formula  space group  system  theory  remark  result  measured
antiperovskite Sc<sub>3</sub>InN  Pm-3m, No. 221  -  PET-MAD-S 1.6 (machine-learned potential)  -  lowest zone-center optical phonon frequency (negative if imaginary) 149.2 cm-1  -
hexagonal close-packed zinc  -  initial space group Cmcm  PBEsol  -  basal-plane resistivity due to electron-phonon scattering at room temperature 5.292 μΩ·cm; ρ<sub>c</sub> (phonon-limited, 300 K) 5.916 μΩ·cm; dimensionless electron–phonon coupling λ<sub>el</sub>-ph 0.409; electronic MFP λ<sub>e</sub> (T = 300 K) 17.98 nm  resistivity = 5.9 μΩ cm (hexagonal, single crystal, in the basal plane, 298 K), resistivity = 6.1 μΩ cm (single crystal, along c), electron–phonon coupling constant = 0.38 (by McMillan's formula, from Tc and Debye temperature, mu* = 0.1)
RuCuZn  P4/nmm  on the lattice of RuCuAl  vdW-DF-cx  -  DOS near E<sub>F</sub> (about ±0.2 eV) 0.298 states/eV per atom  -
antiperovskite Li3OBr  Pm-3m  -  WC  -  theoretical band gap 4.28 eV  -
CuInNO  Pmc2<sub>1</sub>, No. 26  -  MACE-MPA-0 (machine-learned potential)  -  arithmetic mean of the Voigt and Reuss shear moduli 23.08 GPa; Hill Young's modulus E<sub>H</sub> 64.12 GPa; Voigt-Reuss-Hill Poisson ratio ν<sub>VRH</sub> 0.389; polycrystalline longitudinal sound velocity 4.519 km/s; shear sound speed (polycrystalline) 1.924 km/s; Debye temperature (elastic) 269.5 K  -
Ta<sub>2</sub>Pt  I4/mcm, No. 140  -  r2SCAN  -  E<sub>f</sub> -0.47 eV atom⁻¹  -
RbLi₂SbBr₆  R3̄  -  r2SCAN  doubtful  harmonic average of the effective mass of holes over crystal directions 2.991 m₀  -
Pt<sub>2</sub>SSe<sub>2</sub>Te  P3m1, No. 156  -  rVV10  -  compression modulus 48 GPa  -